{"compound": "K3SnSb3", "space_group": "Cm, #8", "method": "r2SCAN+rVV10", "Fermi-level DOS including spin-orbit effects [per eV per atom]": 0.005}
{"compound": "Ba2RhPt3Sb4", "space_group": "P-4m2, #115", "method": "r²SCAN", "Fermi-level DOS including spin-orbit effects [per eV per atom]": 0.57}